crystal; symmetry; system; functional; WF [eV]
Hf₂MnCo; P4/mmm, no. 123; (100) facet, 2 Hf termination above MnCo; r²SCAN; 3.85